Crystal, System, Theory, Remark, Result
amorphous Si3N4 with surface densities of 4.3 NH2 and 4.3 NH per nm², "reaction N-H* + MoF6 → N-MoF5* + HF at a full inhibitor layer of acetic acid (bound by AcOH + NH2* → C2H3O2* + NH3; 4.3 per nm²), less one molecule per cell,, 1.16 nm² cell", r2SCAN+rVV10, one patch of a glass that a learned potential made; the slab has a lower form, "length of the reacting Mo–N bond in the transition-state structure 2.02 angstrom; TS N···H distance, shorter reacting contact 1.32 angstrom; longer active N-H distance in the transition state 2.62 angstrom; length of the reacting Mo–F bond in the transition-state structure 2.26 angstrom; length of the reacting H–F bond in the transition-state structure 1.11 angstrom"
clean TiN(100), "reaction [C6H6N]* + Mo(C6H6)2 → [C6H6N]Mo(C6H6)* + C6H6 at a full inhibitor layer of aniline (bound by aniline → C6H6N* + ½ H2; 4.5 per nm²), less one molecule per cell,, 1.78 nm² cell", r2SCAN+rVV10, an unconfirmed saddle; other bonds change too, "length of the reacting Mo–N bond in the transition-state structure 2.54 angstrom; d(Mo–C)_TS, shortest of 6 reacting pairs 2.27 angstrom; TS Mo–C distance (reacting, longest of 6) 2.68 angstrom"